r²SCAN + Kubo-Greenwood on PBEsol geometries predicts that amorphous Ru24Ta36C40 (melt-quenched, atoms at rest) (remark: this method missed its lab check on glasses; some light atoms bonded to each other; one sample is partly crystalline; a learned potential made the glass) has a resistivity at 0 K of 213 uOhm cm.
rev-vdW-DF2 gives a 4-atom Bi cluster on the hydroxylated α-Al2O3(0001) surface (bridging OH density 15.3 nm⁻²) (minimum-energy configuration found, non-reacted with the surface) (remark: the same calculation in r2SCAN+rVV10 missed its lab check) a cluster binding energy per atom vs. separated adatoms on the surface (positive = bound) of 1.89 eV, a dissociation energy for loss of one atom as an isolated adatom of 3.02 eV, an average binding energy per atom of the supported cluster, free-atom reference (positive = bound) of 2.41 eV and a reaction energy for dissociation into adsorbed fragments of 2 and 2 atoms of 2.61 eV.
r²SCAN+rVV10 gives one Ar atom in amorphous phase of Ta3N5 (TS geometry at one supercell's bottleneck, centred 1.65 Å from the nearest atom of the empty host, with a closest Ar–N contact of 2.61 Å) (remark: a learned potential made the glass; bonds of the glass change; what the saddle joins is unconfirmed; the barrier is only a lower bound for its path; a lower path may be missing) a guest harm. vib. freq. (highest, glass fixed) of 270 cm-1 and a harmonic wavenumber ν̃ of the 2nd highest guest mode in a rigid glass matrix of 220 cm-1.
r²SCAN with HSE06 band edges + a polaron self-interaction correction predicts that Hf on Al's site in Al8SbAs7 (F-43m) (an ordered alloy, on the 16e site with 4 As neighbours at a mean 2.48 Å) (remark: such peaks were too low in GaN; this method missed its lab check on levels) has a peak emission energy E_em for hole capture at charge 0 (if radiative) of 1.27 eV.
PBE0-D3(BJ) on r²SCAN+rVV10 geometries gives the reaction Hf-N + HCl → Hf-Cl + H-N of one molecule with one Hf-N bond in amorphous phase of Hf2Si2O5N2 (one bond chosen as representative, 2.41 Å long, coordination 5 O + 3 N at the attacked Hf and 2 Si + 2 Hf at the leaving N, angles to the bond at that N 90°, 97°, 129°) (remark: the same calculation in r2SCAN+rVV10 missed its lab check on reaction energies; a learned potential made the glass; other bonds change too; the search is unsure in glasses with a metal; the molecule falls apart with no barrier; the attacked bond doesn't fully break) a reaction energy relative to the gas-phase molecule and the pristine glass (negative = exothermic) of 0.21 eV.
HSE predicts that Li on Zn's site next to Mg on Zn's site in wurtzite ZnO (P63mc) (charge 0, spin 1/2, about Cs symmetry, nucleus: O with 4 Zn at 1.95 to 1.99 Å, 3.05 Å from the atom with the most spin, mean of 2 alike) has a local p-channel spin population (PAW-sphere projection) of 0.041 electrons.
harmonic transition-state theory on rev-vdW-DF2 gives the Ir(CH2CHCH2)2* fragmentation step giving Ir(CH2CHCH2)* + CH2CHCH2* on an Ir(100) slab (remark: this method missed its lab check on barriers; close to its periodic image, so may depend on the cell's size; an earlier saddle may be higher) a log10 of the forward rate coefficient in s⁻¹ at 200 °C of 9.8, a log10 of the forward rate coefficient in s⁻¹ at 300 °C of 10.2, a log10 of the forward rate coefficient in s⁻¹ at 400 °C of 10.6 and a log₁₀(k_−1/s⁻¹), reverse step, per site with θ = 1 for each reacting adsorbate, T = 300 °C of 8.2.
PBE0-D3(BJ)//ωB97X-D3(BJ) gives the gas-phase ligand exchange NbH3Cp2 + AlCl3 → NbH3CpCl + AlCpCl2 (remark: not checked against measurements) an enthalpy of the singlet transition state for step 1 of 2 relative to the separated reactants at 298 K of 63.9 kJ/mol.
harmonic transition-state theory on r²SCAN+rVV10//rev-vdW-DF2 gives the reaction ZrCp2Cl2* + H* → ZrCp2Cl* + HCl* on Si-terminated ZrSi2(021) (axes c < a < b) (remark: the same calculation in rev-vdW-DF2 missed its lab check on barriers; a lower path, on which other bonds change too, may exist; the barrier may be far too high, as the path may not begin at the reactant's lowest pose) a common logarithm of the rate constant of the forward reaction in s⁻¹ per site, at 200 °C and unit coverages of -7.5, a common logarithm of the rate constant of the forward reaction in s⁻¹ per site, at 300 °C and unit coverages of -3.9, a common logarithm of the rate constant of the forward reaction in s⁻¹ per site, at 400 °C and unit coverages of -1.4 and a log₁₀(k_−1/s⁻¹), reverse step, per site with θ = 1 for each reacting adsorbate, T = 300 °C of 10.6.
HSE06//r²SCAN+rVV10 gives initially bare α-MoO3(010), after adsorbing 5.4 HF per nm² (1.29 nm² cell) (remark: a rebuilt layer, which a real surface needn't reach; the slab may be too thin) a vacuum-level shift ΔE_vac from the unmodified surface, with the slab-interior potential as reference of -0.91 eV.
r²SCAN predicts that an H atom (neighbours Ga at 1.59 Å (which has 3 O), Ga at 2.15 Å (4 O); nearest O at 2.50 and 2.64 Å) at an O vacancy holding one H (charge +1; as H on metal; the missing O was bonded to 3 Ga; nearest metals Ga at 2.0 Å, Ga at 2.0 Å, Ga at 2.2 Å, Ga at 3.1 Å and Ga at 3.3 Å) in Ga2O3 (amorphous) (remark: such values missed their lab check, which had only other elements; a learned potential made the glass) has a C_Q(²H) of 0.069 MHz and a quadrupolar asymmetry parameter η_Q of 0.19.
transition-state theory on rev-vdW-DF2//r²SCAN+rVV10 predicts that the etch step (*O)Si(CH3)3 + HF(g) + HF(g) → (*O)SiF(CH3)2 + CH4(g) + HF(g) (HF replacing CH3, with a second HF as the proton's relay) on TMS-capped α-cristobalite SiO2(101) (2.4 OTMS/nm², 2.4 OH/nm²) (1.63 nm² slab cell) (remark: r2SCAN+rVV10 missed its lab check on barriers; a higher saddle may lie on the way) has a log10 of the surface reaction rate constant in s⁻¹ at 25 °C, from the adsorbed state of -17.6, a log10 of the surface reaction rate constant in s⁻¹ at 250 °C, from the adsorbed state of -4.6 and a log10 of the surface reaction rate constant in s⁻¹ at 600 °C, from the adsorbed state of 2.3.
r²SCAN predicts that an In atom (bonded to 5 O; 3.64 Å from the defect) at an O vacancy (charge +2; the missing O was bonded to 2 In and 1 Ga; nearest metals Ga at 2.4 Å, In at 2.4 Å, In at 2.4 Å, Zn at 3.0 Å and In at 3.6 Å) in a-InGaZnO (In:Ga:Zn = 1:2:1) (remark: such values missed their lab check, which had only other elements; a learned potential made the glass) has a C_Q(¹¹⁵In) of -183 MHz and a quadrupolar asymmetry parameter η_Q of 0.24.
PBEsol ΔSCF on r²SCAN+rVV10 geometries gives a C atom (bonded to H and 2 C) of intact adsorbed hexafluoroacetylacetone (enol) on hydroxylated monoclinic HfO2(001) surface (7.6 bridging OH/nm²) (surface concentration Γ = 0.95 nm⁻²) (remark: its lab check passed, but had no case like this; at best metastable, as a reacted form is lower) a binding energy E_b of the carbon 1s level with respect to the vacuum level of the surface without adsorbates (calibrated to one measured line) of 289.57 eV.
transition-state theory with Eckart tunneling on ωB97M-V//ωB97X-D3(BJ) predicts that the metathesis reaction PtF6 + In(CH3)3 → Pt(CH3)F5 + In(CH3)2F in the gas phase (remark: not checked against measurements; in ωB97M-V at 300 °C it's limited by collisions, so only an upper bound; one step's saddle wasn't found in DFT; overstated, as the saddle lies below the reactants; the pair may be trapped as a complex; strong spin-orbit coupling is left out) has a log10(k_∞/cm³ molecule⁻¹ s⁻¹) at 100 °C of -9.7, a log10(k_∞/cm³ molecule⁻¹ s⁻¹) at 200 °C of -9.6, a log10(k_∞/cm³ molecule⁻¹ s⁻¹) at 300 °C of -9.6 and a log10(k_∞/cm³ molecule⁻¹ s⁻¹) at 400 °C of -9.5.
HSE predicts that scandium substituting for silicon in 3C-CSi (spin magnetic moments of 1 and 0 μB in charge states 0 and -1, respectively) (remark: such barriers missed their lab check, and real ones can be far lower) has a classical activation energy for electron capture at charge 0, from the CC diagram of 0.70 eV, a Marcus activation energy for electron capture by the defect in charge state 0 of 0.84 eV and a Marcus barrier for hole capture in charge state -1 of 0.01 eV.
PBEsol on HSE06 geometries gives an O vacancy (charge 0; at the interface; nearest its centre are Hf at 2.1 Å, Al at 2.2 Å and Zr at 2.2 Å) in a stack of orthorhombic-phase (100) Hf0.5Zr0.5O2 on top of a-Al2O3 (remark: atoms' shifts narrowly missed their lab check; one small model of the interface; the alloy is an ordered stand-in) a defect-induced initial-state O 1s core-level shift for one atom 3.2 Å from the defect center of 0.02 eV, a defect-induced O 1s XPS binding energy shift in the initial-state approximation, averaged over 2 atoms located 3.4 Å from the center of the defect of -0.05 eV and a defect-induced initial-state O 1s core-level shift for one atom 3.5 Å from the defect center of 0.00 eV.
HSE06 on r²SCAN geometries predicts that an In atom (bonded to 5 O and 1 H; to 6 O without the defect; 2.25 Å from the defect) at an O vacancy holding one H (charge +1; as H on metal; the missing O was bonded to 2 In and 2 Zn; nearest metals Zn at 2.0 Å, In at 2.3 Å, In at 2.3 Å, Zn at 3.0 Å and Zn at 3.1 Å) in a-InGaZnO (In:Ga:Zn = 2:1:3) (remark: such values missed their lab check, which had only other elements; a learned potential made the glass) has a C_Q(¹¹⁵In) of 274 MHz.
HSE06 on r²SCAN geometries gives an O atom (bonded to 2 Ga and 1 Zn; 3.88 Å from the defect) at interstitial H (charge +1; as a hydroxyl; nearest metals Zn at 2.5 Å, Zn at 2.6 Å, Zn at 2.6 Å, Zn at 2.7 Å and Zn at 2.7 Å) in a-Ga-Zn-O (cation ratio Ga:Zn = 1:5) (remark: such values missed their lab check; a learned potential made the glass; includes a lasting rearrangement of the glass) a C_Q(¹⁷O) of 6.22 MHz.
r²SCAN on r²SCAN+rVV10 geometries gives the adsorbed product of the step H2O → OH* + H* (H2O dissociates at a bond to H) on bare Co(0001) (coverage 1.19 per nm²) (remark: the product may have lower forms) a Φ (with adsorbate) of 4.47 eV.
HISS predicts that O vacancy near the amorphous HfO2/amorphous Al2O3 interface (1.9 Å deep in the a-Al2O3 layer measured from interface 1, bonded to 3 Al) (remark: one site in one model; a metastable level in HSE06; not converged with the cell's size; a lower structure may be missing; the same calculation in HSE06 missed its lab check) has a +2/+1 CTL referenced to the VBM of amorphous HfO2 of 4.95 eV.
LC-ωPBE-D3(BJ)/SMD//B3LYP-D4 predicts that HF-mediated Zr–O bond scission in the ZrO2 model cluster Zr(OH)3-OZr(OH)3 in water (no extra explicit waters, [etchant] = 1 mol/L, route where the incoming group first coordinates the metal) (remark: this method missed its lab check; includes the metal's uptake of water; the metal may hold too few waters; forms with a further bridge, which can be much lower, were left out) has a reactant-complex free energy at 25 °C, referenced to the free reactants of -17.2 kJ/mol, a ΔG‡(TS1) vs. separated reactants (Zr–F formation + H transfer, 25 °C) of -12.4 kJ/mol, a G_rel of the 1st intermediate (intact bond, new metal-bound group other than H2O, T = 25 °C, referenced to separated reactants) of -76.3 kJ/mol, a Gibbs free energy of the second transition state (H transfer) relative to the separated reactants at 25 °C of -15.8 kJ/mol, a relative Gibbs energy ΔG of INT2 (bond uncleaved, incoming non-water group bound to the metal, 25 °C, separated reactants as zero) of -59.3 kJ/mol and a Gibbs energy ΔG of the Zr–O bond-breaking transition state TS3 at 25 °C referenced to infinitely separated reactants of -23.1 kJ/mol.
rev-vdW-DF2 predicts that Ti(HCl)Cp(NH)Cl2 adsorbed on N/Ti-terminated TiN(100) (remark: a bond is so stretched that an adsorbate may be little more than its pieces; some starts fell apart, so it may be short-lived) has a Bader charge on the adsorbate (net) of -1.19 e, an adsorption-induced work function shift Δφ for a surface area of 1.34 nm² per adsorbate of 0.63 eV and a highest adsorbate normal-mode frequency (harmonic approximation) of 3410 cm-1.
HSE06 ΔSCF on r²SCAN+rVV10 geometries predicts that an N atom (in C11H24HfN3; bonded to 2 C and Hf; N-C 1.45 Å, N-Hf 2.03 Å) of reacted HfCp(NMe2)3 (turned into C11H24HfN3 (with H from the slab, on O)) on β-Si3N4(0001) surface with 6.0 OH and 6.0 NH groups per nm² (surface concentration Γ = 0.67 nm⁻²) (remark: not checked against measurements; the surface is metastable, as it has a lower form; other products may be lower) has a nitrogen 1s core-electron binding-energy shift relative to N bonded to 2 C and Hf in gaseous HfCp(NMe2)3, averaged over 3 such atoms of 0.06 eV.
r²SCAN+rVV10 gives a Ge atom (in GeH3; bonded to 3 H, and to N of the surface) of reacted GeH4 (split into GeH3 (on N) and H (on Ga)) on clean (10-10) surface of GaN (surface concentration Γ = 1.01 nm⁻²) (remark: other products may be lower) a Ge-H bond length (min) of 1.52 Å, a Ge-H bond length (max) of 1.60 Å, a d(Ge–N_surf) of 1.86 Å and a vertical distance above the highest heavy atom of the adsorbate-free surface of 1.7 Å.
rev-vdW-DF2//r²SCAN+rVV10 predicts that the etch step (*Cl)2(*O)2(*OH)InCl → the surface without it + InCl3(g) (InCl3 leaving; once the site has reacted with 3 HCl) on In2O3(111) (bixbyite, Ia-3, clean surface) (A_cell = 1.78 nm²) (remark: not checked against measurements; other bonds change too) has a rxn energy (to sep. products) of 2.31 eV and a desorption energy E_des of the volatile product of 2.34 eV.
r²SCAN on HSE06 geometries gives the complex formed by sulfur at a substitutional site and a fluorine interstitial defect in diamond cubic Si (charge 0, spin 1/2, about Cs symmetry, nucleus: S with 3 Si at 2.31 Å and 1 F at 2.47 Å, part of the defect, 2.31 Å from the atom with the most spin) (remark: probably depends on the cell's size; sensitive to the k-mesh; the isotropic part lacks core polarization) an isotropic ³³S hyperfine constant of 99.7 MHz and a b(³³S) [A∥ = a + 2b] of 3.63 MHz.
GGA-PBEsol predicts that antipolar orthorhombic (Pbca) HfO2 doped with 12.5 cat.% Sc, charge-compensated by oxygen vacancies on 3.12% of the O sites (polar-phase (001) in-plane lattice, ε_∥ = +2%, this phase in its lowest-energy epitaxial orientation, single quasirandom Hf28Sc4O62 supercell) (remark: not checked against measurements) has a total energy relative to the ferroelectric orthorhombic (Pca2_1) film of -18.6 meV per formula unit.
rev-vdW-DF2 predicts that the reaction NiCp(NO)* → Ni(Cp)* + NO* on Ni/Si-terminated NiSi(111) precovered with 7.8 Ni per nm² (slab cell with a surface area of 1.16 nm²) (remark: this method missed its lab check on clean surfaces' barriers; it binds differently on the clean surface) has a transition-state energy relative to that on the clean surface, both referenced to the gas phase of -0.32 eV.
DD-PBE0 on HSE06 geometries gives calcium substituting for zirconium in monoclinic O2Zr (No. 14) (charge -1, spin 1/2, about C1 symmetry, nucleus: Zr with 7 O at 2.05 to 2.26 Å, 4.77 Å from the atom with the most spin) (remark: this charge is never the stable one) a ⁹¹Zr nuclear quadrupole coupling constant (NQCC) of -26.2 MHz and a net spin within the atom's Voronoi cell of 0.001 electrons.
DD-PBE0 on HSE06 geometries predicts that Be on B's site next to a vacancy of N in BN (F-43m) (charge +1, spin 1/2, about C3v symmetry, nucleus: B with 4 N at 1.55 to 1.57 Å, 2.57 Å from the atom with the most spin, mean of 3 alike, the lower in isotropic coupling's size of 2 such) has an isotropic ¹¹B hyperfine coupling constant of 2.58 MHz, a ¹¹B anisotropic hyperfine constant b (A∥ = a + 2b) of 0.73 MHz and a net spin within the atom's Voronoi cell of 0.003 electrons.
r²SCAN+rVV10 predicts that the reaction H2(g) → H* + H* (dissociative adsorption) at two atoms of one trimer (bare As and bare As) on clean InAs(111)B(2×2) slab (in-plane supercell area 1.92 nm²) (remark: not checked against measurements) has an adsorption energy prior to reaction, negative for binding of -0.02 eV and an overall reaction energy, from the separated reactants to the product of 0.14 eV.